[HSE06@PBE] wurtzite MgO, (10-10)-oriented surface, 8.6 Å thick film: ionization potential = 6.8 eV [measured: MgO (Fm-3m): ionisation energy 6.7 eV (MIES)]
[PBE+D3(BJ)] SiGeO4 (C2221) (remark: doubtful: it includes the strain energy of another functional's geometry): formation energy = -2.2 eV/atom